compound	symmetry	system	theory	remark	result
SnO2	P3221	-	DFT (PBEsol)	doubtful	elastic constant C11 12.81 GPa; elastic constant C33 40.49 GPa; elastic constant C44 0.33 GPa
ordered Mg0.5Cd0.5O	P3m1	with the lattice vectors of MgZnO2	AM05	-	elastic constant C11 200.2 GPa; elastic constant C12 204.8 GPa; elastic constant C13 209.3 GPa; elastic constant C33 192.8 GPa; elastic constant C44 9.74 GPa
Ti	Im-3m	-	revPBE	doubtful: the cell is unstable against strain in DFT	elastic constant C11 93.19 GPa; elastic constant C12 113.4 GPa
Cs2Cd3As2Se	P6/mmm	-	PET-OMat-S+D3(BJ) (machine-learned potential)	doubtful: the cell is unstable against strain in DFT	elastic constant C11 15.97 GPa; elastic constant C12 19.84 GPa; elastic constant C13 10.45 GPa; elastic constant C33 25.38 GPa; elastic constant C44 16.68 GPa
Ca3NbCAs2	P-6m2	-	MACE-MPA-0 (machine-learned potential)	-	elastic constant C11 35.45 GPa; elastic constant C12 66.20 GPa; elastic constant C13 33.28 GPa; elastic constant C33 100.5 GPa; elastic constant C44 18.33 GPa
KAgBrI	R3m	-	MACE-MPA-0 (machine-learned potential)	-	elastic constant C11 -4.41 GPa; elastic constant C12 45.21 GPa; elastic constant C13 14.91 GPa; elastic constant C33 27.67 GPa; elastic constant C44 -6.09 GPa
MgFeO2	P4/mmm	-	PET-OMat-S (machine-learned potential)	-	elastic constant C11 287.4 GPa; elastic constant C12 180.0 GPa; elastic constant C13 -2.58 GPa; elastic constant C33 206.8 GPa; elastic constant C44 -15.35 GPa
LiCdIn2	F-43m	-	PET-MAD-S 1.6 (machine-learned potential)	-	elastic constant C11 27.88 GPa; elastic constant C12 47.24 GPa; elastic constant C44 1.46 GPa
MnAl	Pm-3m	-	DFT-LDA	doubtful: the cell is unstable against strain in DFT	elastic constant C11 169.4 GPa; elastic constant C12 187.7 GPa; elastic constant C44 122.7 GPa
Nb	Fm-3m	-	rev-vdW-DF2	doubtful: the cell is unstable against strain in DFT	elastic constant C11 -29.94 GPa; elastic constant C12 266.7 GPa; elastic constant C44 -72.61 GPa
Mg4WSiO8	P3m1	-	PET-OMat-S (machine-learned potential)	-	elastic constant C11 110.7 GPa; elastic constant C12 99.04 GPa; elastic constant C13 62.35 GPa; elastic constant C33 287.2 GPa; elastic constant C44 -47.32 GPa
TlRbH2	P4/mmm	with the lattice vectors of CsRbH2	DFT (PBEsol)	-	elastic constant C11 33.27 GPa; elastic constant C12 -3.38 GPa; elastic constant C13 -5.21 GPa; elastic constant C33 40.99 GPa; elastic constant C44 -10.83 GPa